crystal	system	theory	remark	reaction energy for uptake of the ligand [eV]
fluorinated β-Ga$_2$O$_3$(010), θ(F) = 11.6 nm⁻²	reaction Ga(CF3COO)* + F* + CF3COOH(g) → Ga(CF3COO)2* + HF(g) at a top Ga atom (originally bonded to 3 F and 2 O), 1.37 nm² cell	HSE06-D3(BJ)//r²SCAN+rVV10	not checked against measurements; the surface is metastable, as it has a lower form	-0.38
GaF3(01-12) at its fivefold site	reaction Ga* + F* + iPrOH(g) → Ga(OiPr)* + HF(g) at a top Ga atom (originally bonded to 5 F), 2.01 nm² cell	HSE06-D3(BJ)//r²SCAN+rVV10	not checked against measurements	-0.25
(01$\bar{1}$2) surface of α-AlF$_3$ at its hexacoordinate site	reaction Al(OiPr)* + F* + iPrOH(g) → Al(OiPr)2* + HF(g) at a top Al atom (originally bonded to 6 F), 1.92 nm² cell	rev-vdW-DF2//r²SCAN+rVV10	not checked against measurements; a state may be metastable	0.45
bare rutile TiO2(110)	reaction Ti(OiPr)3* + iPrOH(g) → Ti(OiPr)4* + H* (on O) at a top Ti atom (originally bonded to 5 O), 1.15 nm² cell	rev-vdW-DF2//r²SCAN+rVV10	not checked against measurements; a state may be metastable; crowded by its periodic images; sensitive to the slab's thickness	-0.36
($\bar{1}$11) facet of HfF$_4$	reaction HfCl2* + F* + HCl(g) → HfCl3* + HF(g) at a top Hf atom (originally bonded to 6 F), 1.78 nm² cell	ωB97M-V//r²SCAN+rVV10	not checked against measurements; a state may be metastable	0.55
surface-fluorinated α-Al$_2$O$_3$(0001), 10.2 F nm⁻²	reaction AlI* + F* + HI(g) → AlI2* + HF(g) at a top Al atom (originally bonded to 3 F and 3 O), in a rebuilt form of the surface, 1.37 nm² cell	r²SCAN+rVV10	not checked against measurements; a state may be metastable; the surface has many rebuilt forms, and lower ones may exist	0.70
CrF$_3$(01$\bar{1}$2), fivefold site	reaction CrCl* + F* + HCl(g) → CrCl2* + HF(g) at a top Cr atom (originally bonded to 5 F), 1.27 nm² cell	ωB97M-V//r²SCAN+rVV10	not checked against measurements; a state may be metastable	0.23
amorphous-state HfOF$_2$	reaction Hf(C2H5)* + F* + C2H6(g) → Hf(C2H5)2* + HF(g) at a top Hf atom (originally bonded to 6 F), 1.39 nm² cell	HSE06-D3(BJ)//r²SCAN+rVV10	not checked against measurements; a state may be metastable; one site of one small amorphous model	2.13
ScF3(100) at its fivefold site	reaction Sc(acnac)2* + F* + Hacnac(g) → Sc(acnac)3* + HF(g) (acnac = 4-iminopent-2-en-2-olate) at a top Sc atom (originally bonded to 5 F), 1.62 nm² cell	rev-vdW-DF2//r²SCAN+rVV10	not checked against measurements; a state may be metastable; crowded by its periodic images; includes a rearrangement of the surface	0.77
(10$\bar{1}$4) facet of FeCl$_2$	reaction Fe* + Cl* + CH4(g) → Fe(CH3)* + HCl(g) at a top Fe atom (originally bonded to 5 Cl), 1.50 nm² cell	HSE06-D3(BJ)//r²SCAN+rVV10	not checked against measurements	2.45
fluorinated monoclinic HfO2(-111), with 18.3 F per nm²	reaction Hf* + THF(g) → Hf(THF)* at a top Hf atom (originally bonded to 6 F; already out on the surface, 6.3 Å from its lattice site), in a rebuilt form of the surface, 1.31 nm² cell	HSE06-D3(BJ)//r²SCAN+rVV10	not checked against measurements; a state may be metastable; the surface has many rebuilt forms, and lower ones may exist; the surface is metastable, as it has a lower form	-1.60
(100) surface of β-ZrF$_4$ with one ZrF$_4$ unit added	reaction Zr* + F* + SiH4(g) → ZrH* + SiH3F(g) at the added Zr atom (originally bonded to 6 F), 1.54 nm² cell	ωB97M-V//r²SCAN+rVV10	not checked against measurements	1.16
amorphous-state HfF$_4$	reaction HfH3* + F* + SiH4(g) → HfH4* + SiH3F(g) at a top Hf atom (originally bonded to 6 F), 1.39 nm² cell	r²SCAN+rVV10	not checked against measurements; includes a rearrangement of the surface; one site of one small amorphous model	0.97
clean (111) surface of bixbyite Sc$_2$O$_3$	reaction Sc* + CH3OH(g) → Sc(OCH3)* + H* (on O) at a top Sc atom (originally bonded to 5 O), 1.67 nm² cell	RPBE//r²SCAN+rVV10	not checked against measurements	-1.15
β-PbF$_2$(111) surface	reaction Pb(CH3)* + F* + CH4(g) → Pb(CH3)2* + HF(g) at a top Pb atom (originally bonded to 7 F), 1.35 nm² cell	HSE06-D3(BJ)//r²SCAN+rVV10	not checked against measurements; may include a rearrangement of the surface	1.88
ZnF2(110) with one added ZnF2 unit	reaction ZnBr* + F* + HBr(g) → ZnBr2* + HF(g) at the added Zn atom (originally bonded to 5 F), 1.65 nm² cell	HSE06-D3(BJ)//r²SCAN+rVV10	not checked against measurements	-0.60
clean (111) surface of bixbyite Y$_2$O$_3$	reaction YCl3* + TMEDA(g) → YCl3(TMEDA)* (TMEDA = tetramethylethylenediamine) at a top Y atom (originally bonded to 5 O), 1.94 nm² cell	HSE06-D3(BJ)//r²SCAN+rVV10	not checked against measurements; a state may be metastable	-0.78
amorphous SiO2 with 1.4 free OH per nm²	reaction Si* + Hacac(g) → Si(acac)* + H* (on O) at a top Si atom (originally bonded to 4 O), 1.45 nm² cell	rev-vdW-DF2//r²SCAN+rVV10	not checked against measurements; another Si also takes a fifth neighbour, which the equation doesn't show; one patch of a glass that a learned potential made; the site is in a strained three-membered ring; the surface is metastable, as it has a lower form	-1.88
α-PdCl$_2$(110)	reaction Pd* + THF(g) → Pd(THF)* at a top Pd atom (originally bonded to 4 Cl), 1.55 nm² cell	RPBE//r²SCAN+rVV10	not checked against measurements; a state may be metastable	0.57
SnF4(001)	reaction SnBr* + F* + SiBr4(g) → SnBr2* + SiFBr3(g) at a top Sn atom (originally bonded to 6 F), 1.65 nm² cell	HSE06-D3(BJ)//r²SCAN+rVV10	not checked against measurements; a state may be metastable	0.01
fluorinated rutile SnO$_2$(110) surface with F coverage of 9.3 nm⁻²	reaction Sn(OCH3)3* + F* + Si(CH3)3(OCH3)(g) → Sn(OCH3)4* + SiF(CH3)3(g) at a top Sn atom (originally bonded to 5 O and 1 F), 1.29 nm² cell	RPBE//r²SCAN+rVV10	not checked against measurements; a state may be metastable; sensitive to the slab's thickness	0.04
chlorinated monoclinic HfO2(-111), with 9.2 Cl per nm²	reaction Hf(acnac)* + Cl* + Hacnac(g) → Hf(acnac)2* + HCl(g) (acnac = 4-iminopent-2-en-2-olate) at a top Hf atom (originally bonded to 4 O and 3 Cl), 1.31 nm² cell	rev-vdW-DF2//r²SCAN+rVV10	not checked against measurements; includes the strain of a crowded layer; may include a rearrangement of the surface	-0.12
GaN(0001), with three F for every four top Ga atoms	reaction Ga* + F* + HI(g) → GaI* + HF(g) at a top Ga atom (originally bonded to 3 N and 3 F), 1.40 nm² cell	HSE06-D3(BJ)//r²SCAN+rVV10	not checked against measurements; the polar slab has an unscreened field	-1.22
(10$\bar{1}$4) facet of MgCl$_2$	reaction Mg(OH)* + Cl* + H2O(g) → Mg(OH)2* + HCl(g) at a top Mg atom (originally bonded to 5 Cl), 1.56 nm² cell	RPBE//r²SCAN+rVV10	not checked against measurements	0.07